ordered ZrNbAl₀.₇₅Ga₀.₂₅ (Amm2, No. 38) by PBEsol (remark: doubtful: the cell and its end members may not have kept one structure) → mixing energy relative to ZrNbGa and ZrNbAl in the I4/mmm structure 0.933 meV atom⁻¹